Computed values

CHCHCHCC adsorbed on Al-terminated Ni2Al3(10-11)
functional: rev-vdW-DF2
minimum adsorbate–surface C–Al distance: 1.98 Å
maximum C-C bond length within the adsorbate: 1.44 Å
length of the C–H bond in the adsorbed state: 1.10 Å